DFT results

compound, symmetry, system, theory, solution energy of P on the C site [eV], enthalpy of solution of P substituting for C at the solubility limit [eV], relaxation volume of P on the C site [Å³]
ZrTa3C4, I4/mmm, dilute P dopant, r2SCAN, 1.18, 2.44, 10.6